## 3C-silicon carbide, hafnium substituting for carbon (HfC), charge state +2, Hf relaxed off-center, resembling an interstitial–vacancy pair, free-carrier scattering neglected
r²SCAN + T-matrix and Boltzmann transport results
remark: this method missed its lab check on dopants that give free carriers; the defect's scattering is probably a little low; may not be converged in the phonon mesh; rough, as it's largely extrapolated to long waves
lattice thermal conductivity at 300 K (1e21 defects/cm³): 35.0 W/(m K)

## BN (boron nitride) (space group F-43m, cubic), iron substituting for boron (FeB), N_defect = 1e20 cm^-3, charge state +1, free-carrier scattering omitted
HSE06 (partly with r²SCAN force constants) + T-matrix and Boltzmann transport results
remark: the same calculation in r2SCAN missed its lab check on dopants that give free carriers; from a small supercell, whose images affect the defect strongly
lattice thermal conductivity at 300 K (with only the defect's mass change): 407 W/(m K)

## AlN (aluminum nitride), arsenic substituting for aluminum (AsAl), -2 charge state, As relaxed off-center, excluding scattering by free carriers, orientationally averaged
HSE06 (partly with r²SCAN force constants) + T-matrix and Boltzmann transport results
remark: the same calculation in r2SCAN missed its lab check on dopants that give free carriers; the defect's scattering is probably a little low; rough, as it's largely extrapolated to long waves; from a small supercell, whose images affect the defect strongly
lattice thermal conductivity at 300 K (1e21 defects/cm³): 27.5 W/(m K)

## c-indium oxide, zinc interstitial (Zn_i), q = +2, without phonon-carrier scattering
PBEsol (partly with r²SCAN force constants) + T-matrix and Boltzmann transport results
remark: the same calculation in r2SCAN missed its lab check on dopants that give free carriers; the defect's scattering is probably a little low; rough, as it's largely extrapolated to long waves
lattice thermal conductivity at 300 K (1e21 defects/cm³): 4.22 W/(m K)